Q: What does r²SCAN give for YNa$_{2}$KCl$_{6}$ (R3)?
A: The electron effective mass is 5.70 mₑ.

Task: estimate the optPBE-vdW result for the (100) surface of ZrPt2Si2 (P4/nmm) (3.9 Å film) (remark: doubtful: it includes the strain energy of another functional's geometry).
Answer: surface formation energy 1.6 J m⁻²

Task: estimate the r²SCAN result for a neutral vacant gallium site in Ga$_{3}$PdPt$_{2}$Mg$_{3}$ (P31m) (cell size N$_{atoms}$ = 27).
Answer: density of states within about 0.4 eV of the Fermi energy 0.321 states/eV per atom

Task: estimate the HSEsol result for silicon replacing aluminum in AlCo$_{2}$Ge (Fm$\bar{3}$m) (site fraction 1/8).
Answer: density of states within about 0.4 eV of the Fermi energy 0.206 states/eV per atom, spin polarization near the Fermi level 9.71 %, M$_{tot}$ per cell 12.89 μ_B and max. atomic spin moment m$_{s}$ 1.024 μ_B

Q: What does DD-r2SCANH give for a Ti substitutional on Ni in barium nickelate (P63mc, hexagonal) (substituted fraction x = 1/6)?
A: The theoretical largest E$_{g}$ near the Fermi energy is 3.536 eV and the theoretical gap between the highest occupied and lowest unoccupied levels is 3.536 eV.

Q: What does GGA-PBEsol give for a (010) film of Hg$_{4}$BeTe$_{5}$ (roughly 9 angstroms thick, using the ordered phase's crystallographic axes, outermost tellurium atoms replaced by selenium)?
A: The CBM depth below vacuum is 4.6 eV.

Task: estimate the r²SCAN result for the (100) surface of Rh2Cu5 (C2/c) (11.4 Å film).
Answer: surface formation energy 1.9 J m⁻²

Q: What does r²SCAN give for BeHgCd$_{3}$STe$_{4}$ (Pm)?
A: The average distance from Cd to its 4 nearest neighbors is 2.745 Å and the average distance from Hg to its 4 nearest neighbors is 2.766 Å.

Q: What does r2SCAN+D3(BJ) give for rubidium replacing barium in ordered Ba$_{0.5}$Ca$_{0.5}$O (Pnma) (site fraction 1/8) (remark: doubtful: the moment doesn't fit the electron count, so bands are partly filled on this k-mesh)?
A: The theoretical largest E$_{g}$ near the Fermi energy is 3.333 eV and the theoretical gap between the highest occupied and lowest unoccupied levels is 0.000 eV.

Task: estimate the PET-MAD-S 1.6 (machine-learned potential) result for In4NP2As (Cm) (remark: without LO-TO splitting).
Answer: highest optical phonon frequency at Γ 487 cm-1

Task: estimate the r2SCAN+rVV10 result for CoCa$_{2}$C$_{2}$N$_{2}$ (Ibam).
Answer: density of states within about 0.4 eV of the Fermi energy 0.278 states/eV per atom

Q: What does HSE12s give for Sn$_{2}$AuAg$_{5}$ (Amm2)?
A: The cell volume per atom is 20 Å³ per atom.